Gd<sub>3</sub>Pd<sub>4</sub> [No. 148]
functional: r2SCAN
ΔE for Gd(s) release: 0.90 eV per atom